Computed values

| crystal | symmetry | system | theory | remark | result |
|---|---|---|---|---|---|
| silicon vacancy (V_Si) near the interface of SiO2 with (001)-oriented Si0.75Ge0.25 coherently strained to silicon | - | depth 0.9 Å in Si0.75Ge0.25 from interface 1, site bonded to 2 O and 2 Si, E_F at VBM of Si0.75Ge0.25, relative to Si | HSE06 | one site in one model; the defect moves or rebonds away from this site; includes a wider rearrangement of the stack; not converged with the cell's size; not checked against measurements | formation energy (charge 0) 1.60 eV |
| one B atom on free-standing single-layer 1H-MoS2 with an opposite-face S divacancy of minimal separation | - | - | rev-vdW-DF2 on r2SCAN+rVV10 geometries | r2SCAN+rVV10 missed the one such barrier measured; bonds of the sheet break open; partly strain, at r2SCAN+rVV10's lattice constant | energy relative to the free atom (at the transition state for passing through) -4.69 eV; energy relative to an adatom on the pristine sheet (at the transition state for passing through) -2.01 eV |
| ZrB2 | P6/mmm | AlB2-type, uniaxial tension along [2-1-10], other stress components relaxed | r2SCAN | past the first instability in r2SCAN | transverse strain (along [0001], at 12.5% tensile strain) -3.0 %; transverse strain (along [0001], at 15% tensile strain) -3.4 %; transverse strain (along [0001], at 17.5% tensile strain) -3.8 %; transverse strain (along [0001], at 20% tensile strain) -4.2 %; transverse strain (along [0001], at 22.5% tensile strain) -4.5 %; transverse strain (along [0001], at 25% tensile strain) -4.8 % |
| monoclinic ZrO2 | - | (Ta_Zr–Sr_Zr) defect complex, charge 0, spin 1/2, about C1 symmetry, nucleus: Sr with 7 O at 2.33 to 2.47 Å, part of the defect, 2.38 Å from the atom with the most spin | DD-PBE0 on HSE06 geometries | this charge is never the stable one; the sign means little, as η is near 1 | quadrupole coupling eQVzz/h of ⁸⁷Sr 64.2 MHz |
| amorphous In-Zn oxide (In:Zn = 5:1) | - | O atom (of those within 4 Å) whose 1s level changes most at an O vacancy (charge +2) | HSE06 ΔSCF on r2SCAN geometries | not checked against measurements; a learned potential made the glass; without the cell's charged background, about 0.2 eV higher per unit of positive charge; some sites aren't minima in HSE06; some sites include a lasting rearrangement of the glass | core-level O 1s binding-energy shift (relative to its element's mean in the defect-free film, mean over 34 sites) 0.35 eV; core-level O 1s binding-energy shift (relative to its element's mean in the defect-free film, lowest of 34 sites) -0.79 eV; core-level O 1s binding-energy shift (relative to its element's mean in the defect-free film, highest of 34 sites) 1.14 eV; core-level O 1s binding-energy shift (relative to its element's mean in the defect-free film, mean over the 4 sites where it's bonded to 2 In and 1 Zn) 0.03 eV; core-level O 1s binding-energy shift (relative to its element's mean in the defect-free film, mean over the 7 sites where it's bonded to 3 In) 0.17 eV; core-level O 1s binding-energy shift (relative to its element's mean in the defect-free film, mean over the 8 sites where it's bonded to 3 In and 1 Zn) 0.46 eV |
| La2Si2O7 (amorphous) | - | reaction Si-O + NH3 → Si-NH2 + H-O of one molecule with one Si-O bond, at one 1.62 Å bond chosen for a low-energy saddle point, where the Si under attack has 4 O neighbours and the leaving O has 1 Si and 2 La, its other bonds lying at 85° and 125° to this one | PBE0-D3(BJ) on r2SCAN+rVV10 geometries | not checked against measurements; a learned potential made the glass; other bonds change too; the search is unsure in glasses with a metal | energy of the molecule beside the bond before it reacts (relative to the free gas and the empty glass) -1.13 eV |
| Mn_2 on Ru(0001) with 1 ML of H in fcc hollows | - | most favorable adsorption geometry found, cluster unreacted with the surface | RPBE | the same calculation in r2SCAN+rVV10 missed its lab check; rests on an intact structure that is metastable against reacting with the surface | binding energy per atom against isolated adatoms (positive if bound) 0.15 eV; energy to detach one atom as an isolated adatom 0.30 eV; binding energy per atom against free atoms (positive if bound) 2.19 eV |
| diamond(100)-(2×1), with one H on each dimer atom, after replacing 4.0 H per nm² by F | - | removal of one surface atom as CF2(g), periodic surface cell, 1.01 nm² in area | RPBE//r2SCAN+rVV10 | not checked against measurements; an upper bound | removal energy (at the easiest site found, with any ligands taken from the surface) 7.63 eV |
| fourth intermediate in the aqueous cleavage of the Si-C bond of SiF3-CH2SiH3 (a cluster model of SiC or SiCO) by NH2O⁻ | - | 3 further explicit waters, etchant at 1 mol/L, associative path; at this point: adduct | ωB97M-V/SMD//B3LYP-D4 | - | Si-C Wiberg bond order (bond to the leaving group) 0.68; intrinsic atomic orbital charge on the central Si 1.82 e; intrinsic atomic orbital charge on the leaving C -1.09 e |
| reaction Mo((CH3)3CN)(N(CH3)2)* → Mo(N(CH3)2)* + (CH3)3CN* on Mo/Si-terminated tetragonal MoSi2(110) | - | - | optB88-vdW//rev-vdW-DF2 | this method puts whole depositions too far uphill | reaction energy (each species adsorbed separately) 0.38 eV |
| rutile TiO2 | - | Hg_Ti center, total magnetic moment 1 μB for q = -1 and 0 μB for q = -2 | HISS | one charge is never the lowest (negative U); depends on the cell's size; the host also self-traps holes; from an extrapolated curve; such barriers missed their lab check, and real ones can be far lower | classical capture barrier from the configuration-coordinate curves (hole capture at charge -2) 0.01 eV |
| bare Rh(111) | - | ordered monolayer of the phosphonic acid C18H39O3P (R-PO(OH)2 → RPO3* + H2, R = octadecyl), 4.02 molecules per nm², 1 per cell | rev-vdW-DF2 | this kind of calculation missed its lab check; such tilts were far too large | tilt of the tails from the surface normal 45 degrees |
| silicon-rich hydrogenated amorphous silicon nitride (SiN:H) with 13% H (modelled as Si52N56H16) | - | one NH3 molecule, at one cell's lowest site, centred 2.3 Å from the nearest atom of the undisturbed glass, closest contact H to H 1.85 Å | r2SCAN on r2SCAN+rVV10 geometries | not checked against measurements; the glass is a bond-switching model; for the intact gas, which may also react with the glass | solution energy (from the free gas, negative if bound) -0.27 eV |
| INT1 for aqueous H2O2-mediated In–O cleavage in InF2(H2O)–OIn(OH)2(H2O) (In2O3 cluster model), with the O–O bond of H2O2 unbroken | - | 3 further explicit waters, etchant at 1 mol/L, a path on which the metal first binds the new group; at this point: with the bond whole and a new group other than water on the metal | ωB97M-V/SMD//B3LYP-D4 | - | In-O Wiberg bond order (bond to the leaving group) 0.37; intrinsic atomic orbital charge on the central In 1.61 e; intrinsic atomic orbital charge on the leaving O -0.90 e |
| TiSi2 | Cmcm | Ga_Ti center | r2SCAN | not checked against measurements | solution energy (against bulk Ga and bulk Ti) 4.96 eV |
| GeSe (amorphous) | - | reaction Ge-Ge + H2 → Ge-H + H-Ge of one molecule with one Ge-Ge bond, site-averaged over 3 representative bonds | r2SCAN on r2SCAN+rVV10 geometries | barely checked against measurements; a learned potential made the glass; probably about 0.2 eV too low, to judge by coupled cluster on molecules; many such bonds gave no path; a higher saddle may lie on the way; at some sites it includes a lasting rearrangement of the glass | transition-state energy (relative to the free gas and the empty glass) 1.47 eV |
| β-Ga2O3 | C2/m | (Li_Ga–F_O) defect complex, charge +1, spin 1, on the Ga site with 4 O at a mean 1.84 Å and the O site with 3 Ga at a mean 1.91 Å, about Cs symmetry, nucleus: Ga with 4 O at 1.83 to 1.86 Å, 3.31 Å from the atom with the most spin, mean of 2 alike | DD-PBE0 on HSE06 geometries | - | quadrupole coupling eQVzz/h of ⁶⁹Ga 17.4 MHz; net spin on the atom (in its Voronoi cell) -0.002 electrons |
| wz-AlN with Zr and compensating vacancies on 6.25% and 2.08% of the cation lattice sites, respectively | - | (0001)-oriented film at +1% biaxial strain, single Al44Zr3N48 special quasirandom structure, lowest unconstrained polarization-switching path found for 48 formula units | r2SCAN+rVV10 | - | volume per cation site (at the transition state) 21.66 Å³; c/a ratio (at the transition state) 1.554; computed band gap (at the transition state) 2.66 eV |
| wurtzite GaN | - | (V_N–Mn_Ga) defect complex, charge 0, spin 5/2, about Cs symmetry, nucleus: Ga with 4 N at 1.92 to 1.96 Å, 3.18 Å from the atom with the most spin, mean of 2 alike | HSE06 | the isotropic part lacks core polarization | isotropic ⁶⁹Ga hyperfine coupling a 8.78 MHz; axial ⁶⁹Ga hyperfine coupling b (A∥ = a + 2b) 0.69 MHz |
| one Ti adatom on strained Ir(111) (ε_xx = ε_yy = +3%) | - | - | transition-state theory on RPBE with r2SCAN+rVV10's prefactor | not checked against measurements | rate per path of hopping in the easiest direction (25 °C) 300000 s⁻¹; rate per path of hopping in the easiest direction (100 °C) 7.9e+06 s⁻¹; rate per path of hopping in the easiest direction (250 °C) 3.3e+08 s⁻¹; rate per path of hopping in the easiest direction (400 °C) 2.6e+09 s⁻¹ |
| monoclinic HfO2 | P21/c | (Li_i–Sr_Hf) defect complex, total magnetic moment 0 μB for q = +1 and 1 μB for q = 0 | r2SCAN | one charge is never the lowest (negative U); the carrier changes its orbital on the way; one vibration describes it poorly; the host also self-traps holes; from an extrapolated curve; such barriers missed their lab check, and real ones can be far lower | Marcus capture barrier (hole capture at charge 0) 0.77 eV |
| pristine Co(0001) | - | Cl atom (in Cl3OW; bonded to W) of reacted WOCl4 (split into Cl3OW (on Co) and Cl (on Co)), surface concentration Γ = 1.19 nm⁻² | PBEsol ΔSCF on r2SCAN+rVV10 geometries | its lab check passed, but had no case like this; other products may be lower | core-level Cl 2p3/2 binding energy (from the Fermi level, calibrated to one measured line) 198.36 eV |
| the gas-phase protolysis Ru(C2H5)Cp(CO)2 + CH3SH → Ru(CH3S)Cp(CO)2 + C2H6 | - | - | PBE0-D3(BJ)//ωB97X-D3(BJ) | the same calculation in ωB97M-V missed its lab check on activation energies | activation enthalpy at 298 K (from separated reactants, singlet path) 175.6 kJ/mol |
| AbbA BccB → AbbA CaaC sliding transition in GaSe-type Ga2SeTe bilayers with Te faces at the interface (Se-Ga-Ga-Te below, Te-Ga-Ga-Se above) | - | site order: bottom to top, uppercase = anion | r2SCAN+rVV10 | not checked against measurements | energy of a shear domain wall (Frenkel-Kontorova model) 0.668 eV/nm; energy of a tensile domain wall (Frenkel-Kontorova model) 1.085 eV/nm; width of a tensile domain wall (Frenkel-Kontorova model) 7.08 nm |
| TiTaN2 | I41/amd | Pt_Ti center, alloy with an ordered atomic arrangement | PBEsol on r2SCAN geometries | not checked against measurements | solution energy (against bulk Pt and bulk Ti) 6.43 eV |
| the gas-phase addition OsO4 + N2H4 → OsO3(NH2NH)(OH) | - | - | ωB97X-D3(BJ) | - | Hirshfeld charge on the Os in the first reactant 0.97 e; H-N distance (reacting bond in the second reactant) 1.02 Å; H-N Mayer bond order (reacting bond in the second reactant) 0.99 |
| a shorted capacitor of polar (Pca21) HfO2 (001) between Ti-ended TiN(111) electrodes | - | 8 cation planes thick, rock-salt TiN strained to fit the film, abrupt single-domain model, polarization counted from cubic fluorite, with 1/2 O removed and 1/2 F added for each outermost cation at its top interface, polarized away from the top interface | r2SCAN+rVV10 | not checked against measurements | out-of-plane zero-field polarization of the structure in the film's middle (counted from cubic fluorite) 53.9 μC/cm²; electric displacement field in the film's middle 53.8 μC/cm²; out-of-plane strain in the film's middle (relative to the bulk at the same in-plane lattice) -0.1 %; mean out-of-plane polar cation-anion offset in the bulk 0.29 Å |
| a-InGaZnO4 | - | In atom (with a share of the trapped electrons; neighbours O at 2.13, 2.20, 2.24, 2.25 and 2.36 Å; nearest metal Ga at 2.97 Å; 2.1 Å from the defect) at an O vacancy with one H 2.4 Å away (charge -1; as H on metal; the missing O was bonded to 3 In and 1 Ga; the metals nearest to the vacant site are Ga at 1.4 Å, In at 1.9 Å, In at 2.1 Å, In at 2.5 Å and Ga at 3.4 Å) | HSE06 on r2SCAN geometries | such values missed their lab check, which had only other elements; a learned potential made the glass; it may ionize in a larger cell; metals trap two of the electrons, and in HSE06 such forms are almost never as stable as charge +1 | quadrupole coupling C_Q of ¹¹⁵In 160 MHz; field-gradient asymmetry η 0.68 |
| TiAlN2 | I41/amd | Fe_i migration, alloy with an ordered atomic arrangement | RPBE on r2SCAN geometries | - | magnetic moment of Fe (in the lowest state) 0.27 μB |
| In-Ga-O in the amorphous phase (In:Ga at. ratio 3:1) | - | O atom (bonded to 4 In at 2.12 to 2.52 Å), defect-free, melt-quenched sample 8 | LAK on r2SCAN geometries | such values missed their lab check; a learned potential made the glass | quadrupole coupling C_Q of ¹⁷O 1.93 MHz |
| YAl3N4 | Cm | Ba_Y center, alloy with an ordered atomic arrangement | r2SCAN | - | unpaired electrons (charge +1) 0.0; unpaired electrons (charge 0) 1; unpaired electrons (charge -1) 0.0; local moment on the Ba atom (charge 0, in its PAW sphere) 0.08 μB |
| ordered Hf0.5Zr0.5O2 | Pc | (V_O–La_Zr) defect complex, O site, 1 Hf + 2 Zr neighbours at a mean 2.11 Å, net moment 0 μB at charge -1 and 1 μB at charge -2 | HSE06 | one charge is never the lowest (negative U); such energies were too low in their lab check | vertical photoionization energy (electron release from charge -2) 1.23 eV |